We ran DFT-r2SCAN on Hg substituting for Zn at an a-type threading edge dislocation (TED) in ZnO (P6_3mc, No. 186) (Burgers vector 1/3⟨11-20⟩, line along [0001], glide plane (1-100), core structure: 8 ring, one defect per 10.4 Å of line) and found that its dNN(Hg) at the dislocation core, q = 0 is 2.29 Å, its net atomic charge of Hg at the dislocation core from Löwdin population analysis, charge state 0 is 1.26 e, its distance r from the core center, most stable site, charge state 0 is 2.2 Å and its excess Voronoi volume of its most stable site in the clean dislocation core, for charge state 0 is 3.1 %.